Simulation summary

| crystal | system | theory | shortest nonbonded distance from adsorbate H to surface Br [Å] | largest change in S-H bond length on adsorption [Å] |
|---|---|---|---|---|
| H₂S/Si(100)-(2×1)-Br (one Br bonded to each dimer atom) | non-dissociative adsorption, θ = 0.85 nm⁻² | r2SCAN+rVV10 | 3.06 | 0.001 |